Computed values

DFT (r2SCAN) gives In3Ni2Sn in Pn-3m a heat of formation of -0.2 eV per atom. rev-vdW-DF2 predicts that Bi substituting for Te (site 1 of 2) in Pt5S2Se6Te2 in P1 (1 in 4) (remark: doubtful: it includes the strain energy of another functional's geometry) has a substitution energy E_sub of 0.4 eV. hybrid DFT (HSE06) gives Ga substituting for Si in SrAg2SiTe4 in I222 (1 in 4) a calculated HOMO-LUMO gap of 0.000 eV. r2SCAN+rVV10 predicts that a (110)-oriented surface of CrH6Rb3 in Fm-3m (thickness t = 9.3 Å) has a magnetization M of 0.3 μB/atom. rev-vdW-DF2 gives Cu substituting for Ga in Ba2GaAl in R3m (1 in 7) (remark: doubtful: it includes the strain energy of another functional's geometry) a substitution energy E_sub of 1.0 eV. hybrid DFT (HSE06) gives a neutral gold vacancy in AuBi6Pt in C2/m (32-atom simulation cell, with respect to the elemental phases) (remark: doubtful: it includes the strain energy of another functional's geometry) an E_form of 0.5 eV. DFT (PBEsol) gives a (100)-cut slab of AgGaSc (approximately 9 Å in thickness, {11-20}-oriented in the parent hexagonal frame, magnesium in place of the outermost silver) an electron work function of 4.1 eV. mBJ gives CMgN2 in I-42d (remark: doubtful) a harmonic mean of the directional hole effective masses of 4.553 mₑ. DFT (r2SCAN) gives Al2Cu4Ni in R3m a lattice parameter a of 2.645 Å and a lattice parameter c of 42.45 Å. DFT (r2SCAN) predicts that a (100) film of CaPdBi (about 11 Å thick (on the ordered crystal's own axes), with In for the outermost Bi) has a D(E) averaged from about 0.2 eV below to about 0.2 eV above EF of 0.486 states/eV per atom. DFT (r2SCAN) gives Cu3GeMg4 in C2/m a mean atomic volume of 16 Å^3/atom. hybrid DFT (HSE06) gives neutral hydrogen in an interstitial position in MgPt2Zr2 in P4/mbm (calculated in a cell of 30 atoms) a D(E) averaged from about 0.4 eV below to about 0.4 eV above EF of 0.498 states/eV per atom. PET-MAD-S 1.6 (machine-learned potential) gives BeCd3Se2Te2 in Cmm2 a heat of formation of -0.6 eV per atom. OFR2 gives AgAuIn2O4 in P2/m (remark: doubtful: it includes the strain energy of another functional's geometry) an enthalpy of mixing ΔH_mix from the R-3m end members AgInO2 and AuInO2 of -12.67 meV atom⁻¹. hybrid DFT (HSE06) gives BaCa3N2Sb2Sr2 in Fmmm a calculated E_gap of 0.7 eV. vdW-DF2 gives niobium substituting for scandium (next to 7 Ga) in Ga3PdSc4 in Pmm2 (1 in every 16 substituted) (remark: doubtful: it includes the strain energy of another functional's geometry) a substitution energy E_sub of 1.1 eV. DFT (PBEsol) predicts that a (100)-oriented surface of Ca2Pd3 in P4/mbm (thickness t = 10.5 Å) has a D(E) averaged from about 0.2 eV below to about 0.2 eV above EF of 0.369 states/eV per atom. TPSS predicts that zirconium substituting for vanadium in SbSiV in P4/nmm (1 in every 8 substituted) (remark: doubtful: it includes the strain energy of another functional's geometry) has a substitution energy E_sub of -0.3 eV. DFT-LDA predicts that a neutral silicon vacancy (site 6 of 8) in C2GeSi4 in Cm (calculated in a cell of 42 atoms) has a D(E) averaged from about 0.4 eV below to about 0.4 eV above EF of 0.184 states/eV per atom. r2SCAN+SOC gives the (110) surface of MgAgSn in F-43m (9.1 Å film) (remark: doubtful: it includes the strain energy of another functional's geometry) a γ_surf of 0.9 J/m^2. BEEF-vdW gives lead substituting for manganese in F5MnRb2 in P4/mmm (1 in every 4 substituted) (remark: doubtful: it includes the strain energy of another functional's geometry) a substitution energy E_sub of 2.2 eV. rev-vdW-DF2 gives a neutral In vacancy in InGa3Se2S2 in P-3m1 (48-atom cell, from the pure elements) (remark: doubtful: it includes the strain energy of another functional's geometry) an E_form of 2.5 eV. DFT (r2SCAN) gives a (110)-oriented surface of CoFe3Pt4 in P4/mmm (thickness t = 5.7 Å) an average nearest-neighbor distance of 2.630 Å, a z_max − z_min of the slab's atomic positions of 4.294 Å and a minimum nearest-neighbour distance of 2.564 Å. r2SCAN-L gives a (001)-oriented surface of NbNi2Rh in Pmmn (thickness t = 13.8 Å) an electron work function of 4.5 eV. GAM gives a (100)-oriented surface of CaCoGe2Mn in I-4m2 (thickness t = 7.9 Å) an electron work function of 3.7 eV. optPBE-vdW predicts that a neutral tellurium vacancy (site 2 of 5) in Cd4Mg2SeTe5 in Pmm2 (24-atom simulation cell, with respect to the elemental phases) (remark: doubtful: it includes the strain energy of another functional's geometry) has an E_form of 2.4 eV. DFT (r2SCAN) predicts that nitrogen substituting for boron in B3Ru7 in P6_3mc (1 in every 12 substituted) has a lattice parameter a of 7.459 Å, a lattice parameter c of 4.710 Å, an average distance from the dopant site to its 6 nearest neighbors of 2.114 Å and a ΔV/V (per-atom volumes) of 0.112 %. PET-OMAD-S (machine-learned potential) predicts that zinc substituting for aluminum (site 2 of 3) in Al4CuIr3La2 in C222 (1 in every 12 substituted) has a substitution energy E_sub of 0.8 eV. BEEF-vdW gives a (11-20)-oriented surface of AgAl3Cu4 in P3m1 (thickness t = 4.1 Å) (remark: doubtful: it includes the strain energy of another functional's geometry) a γ_surf of 1.1 J/m^2. hybrid DFT (HSE06) predicts that antimony substituting for tellurium in MgSe3TeZn3 in P3m1 (1 in every 4 substituted) has a calculated HOMO-LUMO gap of 0.000 eV. optPBE-vdW predicts that a (100)-oriented surface of SSe2Te2Zn5 in I-4m2 (thickness t = 8.2 Å) has an ionisation energy of 5.4 eV. DFT (r2SCAN) predicts that a neutral magnesium vacancy (site 2 of 4) in In2Mg9Sn in P4/mmm (calculated in a cell of 24 atoms) has a D(E) averaged from about 0.4 eV below to about 0.4 eV above EF of 0.394 states/eV per atom.